{"formula": "MgNb2B6", "sg": "P6/mmm", "xc": "r2SCAN meta-GGA", "density [g/cm³]": 5.41, "energy above competing phases [meV/atom]": 32, "cohesive energy [eV/atom]": 6.34, "states at Fermi level [per eV per atom]": 0.29}
{"formula": "monoclinic Sr5Ni3Al2O14", "sg": "C2", "xc": "r2SCAN meta-GGA", "density [g/cm³]": 5.24, "energy above competing phases [meV/atom]": 54, "cohesive energy [eV/atom]": 5.30}